1. O-vacancy defect in low-density a-InGaZnO4 (5.24 g cm⁻³): r2SCAN meta-GGA (remark: a learned potential made the glass; not checked against measurements; the RPA puts such levels lower in energy) σ over samples of E(+2/0), each charge state at its most stable site 0.14 eV